Simulation summary

1. wurtzite GaN, vacant Ga site complexed with a Si dopant on a Ga site, net spin 1 μB at charge -1 and 0 μB at charge -2: DFT (r2SCAN) (remark: such energies were too low in their lab check) vertical optical emission energy, conduction band to defect, charge -1 before capture 0.47 eV, Franck-Condon photoionization energy for electron release from charge -2 1.32 eV, photon energy of vertical emission on hole capture at charge -2, if radiative 1.04 eV, vertical hole photoionization energy of the defect in charge state -1 1.90 eV
2. aqueous cleavage of the Si-H bond of Si(CH3)3-H (a cluster model of hydrogen-rich SiC or SiCO) by HF, 3 further explicit waters, etchant at 1 mol/L, direct path with no adduct: ωB97M-V/SMD//B3LYP-D4 (remark: this method missed its lab check) effective activation Gibbs energy at 25 °C (maximum rise above the lowest preceding minimum, reactants included) 127.5 kJ mol⁻¹, log10 of the per-bond transition state theory rate in s⁻¹ at 25 °C in 1 M etchant -9.5, base-10 logarithm of the second-order rate constant per bond in L/(mol·s) from the Eyring equation at 25 °C and infinite dilution -9.5